First-principles data

| formula | space group | method | mean atoms-in-molecules (AIM) basin volume for In [Å³] | mean atoms-in-molecules (AIM) basin volume for Te [Å³] |
|---|---|---|---|---|
| In$_{2}$Te$_{3}$ | P-3m1 | r2SCAN+rVV10 | 20.3 | 38.9 |